C dangling bond (three Si back bonds) near the interface of SiO₂ with the polar faces of 4H-SiC, 0.8 Å into the 4H-SiC from interface 2, the C face, (000-1), of 4H-SiC against SiO2, total charge +1, reaction: C-H + H on an anion → bare C + H2 by HISS (remark: one path at one site in one model; the same calculation in HSE06 missed its lab check) → Ea (forward) 4.13 eV, energy of the transition state relative to the final state 0.41 eV, ΔE = E_final − E_initial 3.72 eV